Computed values

crystal, space group, system, method, remark, ¹⁴N NQCC [MHz], local spin population from Voronoi analysis [electrons]
wurtzite gallium(III) nitride, "P6_3mc, no. 186", "P_N–Be_Ga center, charge 0, spin 1/2, about Cs symmetry, nucleus: N with 1 Be at 1.73 Å and 3 Ga at 1.96 to 1.97 Å, 2.99 Å from the atom with the most spin, mean of 2 alike", r²SCAN on HSE06 geometries, -, -0.95, 0.077
wurtzite AlN, P63mc, "Ca on Al's site next to Mg on Al's site, charge 0, spin 1, about Cs symmetry, nucleus: N with 3 Al at 1.92 to 1.94 Å and 1 Ca at 2.22 Å, with the most spin", r²SCAN on HSE06 geometries, the ground state is unsure, 4.53, 0.686
beta-silicon nitride, -, "P_Si–Ge_Si center, charge 0, spin 1/2, about C1 symmetry, nucleus: N with 1 P at 1.57 Å, 1 Si at 1.72 Å and 1 Ge at 2.02 Å, 2.02 Å from the atom with the most spin", r²SCAN on HSE06 geometries, this charge is never the stable one, -2.38, 0.153
h-boron nitride, "P6_3/mmc, no. 194", "Si_B–B_N center, at the measured lattice, charge 0, spin 1/2, about Cs symmetry, nucleus: N with 2 B at 1.43 to 1.45 Å and 1 Si at 1.66 Å, 3.01 Å from the atom with the most spin, mean of 2 alike", r²SCAN on HSE06 geometries, -, -0.90, 0.011
monoclinic HfO2, P21/c, "Zr on Hf's site next to interstitial N, charge +2, spin 1/2, about C1 symmetry, nucleus: N with 2 O at 1.35 to 1.36 Å, 1 Zr at 2.40 Å and 3 Hf at 2.59 to 2.93 Å, part of the defect and with the most spin", r²SCAN on HSE06 geometries, -, 5.17, 0.660